We ran LDA (VWN) on Ta3PdPt2 (P4/mmm, no. 123) and found that its computed bandgap is 0.00 eV.
When the (11-20) BaSrZn2SiSn surface (P3m1, no. 156) (8.9 Å slab) is calculated with vdW-DF2, the valence band maximum below the vacuum level is 2.96 eV.
When a substitutional Br impurity at the F site (site 3 of 3) in Mg2AgF5 (Cmcm, no. 63) (1 out of 30) is calculated with HSE06, the a-axis length is 3.895 angstrom, the lattice constant b is 10.41 angstrom, the c-axis lattice parameter is 10.35 angstrom, the mean distance between the dopant and its 2 nearest neighbours is 2.517 angstrom and the ΔV/V (per-atom volumes) is 3.261 %.
When neutral Ti on the Nb site in Ti2NbCo3 (Imma, no. 74) (supercell size: 24 atoms) is calculated with PBEsol, the N(E) within ~0.4 eV of EF is 0.885 states/eV per atom.
We ran SOGGA on La6C2BiSb (Fm-3m, no. 225) and found that its polycrystalline transverse sound velocity is 2.378 km s⁻¹ and its elastic Debye temperature θD is 262.8 K.
We ran PBEsol on In2TeS4 (I4/m) and found that its volume per atom is 25.4 Å^3/atom.
When the (10-10) ScHfP2 surface (R-3m, no. 166) (4.2 Å slab) is calculated with r²SCAN+SOC, the N(E) within ~0.2 eV of EF is 0.472 states/eV per atom.
We ran r²SCAN+rVV10 on the (11-20) potassium tantalate surface (R-3, no. 148) (5.4 Å slab) and found that its specific surface energy is 0.70 J/m^2.
We ran r²SCAN+D3(BJ) on a neutral S vacancy (site 4 of 6) in Ta3WS6Te2 (P1) (24-atom cell) and found that its N(E) within ~0.4 eV of EF is 0.476 states/eV per atom.
When the (11-20) Co3AgCu2 surface (P3m1, no. 156) (3.8 Å slab) is calculated with HSE06 (remark: doubtful), the spin polarisation of the electronic states near the Fermi level is -0.89 %.
When a neutral Hg vacancy in Ag2HgGeS2Te2 (Fmm2, no. 42) (supercell size: 32 atoms) is calculated with v2-sregTM, the N(E) within ~0.4 eV of EF is 0.316 states/eV per atom.
We ran PET-OMAD-S (machine-learned potential) on a neutral Mg vacancy in Mg2RuPt9 (P4/mmm, no. 123) (24-atom simulation cell, with respect to the elemental phases) and found that its formation energy is 3.15 eV.
When Ba3CaAg4Se2Te2F4 (I4mm, no. 107) is calculated with HSE06, the formation energy per atom is -2.15 eV/atom.
When a neutral Zn vacancy (site 6 of 7) in MgZn7O8 (Cm, no. 8) (supercell size: 32 atoms) is calculated with r²SCAN+rVV10, the net spin magnetic moment per cell is 1.939 μ_B and the max. atomic spin moment ms is 0.406 μ_B.
When FePd9Sn2 (P4/mmm) is calculated with PBEsol, the N(E) within ~0.4 eV of EF is 0.651 states/eV per atom, the spin polarisation of the electronic states near the Fermi level is -14.94 % and the max. atomic spin moment ms is 3.393 μ_B.
We ran WC on LaMn3Ge2 (P6_3/mmc, no. 194) and found that its N(E) within ~0.4 eV of EF is 1.018 states/eV per atom, its spin polarisation of the electronic states near the Fermi level is -31.13 % and its max. atomic spin moment ms is 2.782 μ_B.